hexagonal VSe2 [No. 187]
functional: r2SCAN+D3(BJ)
density of states within about 0.4 eV of the Fermi level: 0.226 states/eV per atom
spin polarisation near the Fermi level: 26.03 %
largest spin moment on one atom: 1.139 μB

Cu2Ru3O8 [C2/m]
functional: PBEsol+SOC
density of states within about 0.4 eV of the Fermi level: 0.625 states/eV per atom
largest spin moment on one atom: 1.030 μB
largest orbital moment on one atom, in size: 0.053 μB

triclinic RhNi3Ag2 [No. 1]
functional: HSE06
remark: doubtful: the cells may differ in a second way, such as a distortion that only some of them made, so their differences needn't come from the stated change
density of states within about 0.4 eV of the Fermi level: 0.329 states/eV per atom
spin polarisation near the Fermi level: -26.13 %
largest spin moment on one atom: 1.109 μB

tetragonal Ca2PtNiN [No. 123], point defect Sn(Pt), 1-in-6 replacement
functional: SG4
density of states within about 0.4 eV of the Fermi level: 0.481 states/eV per atom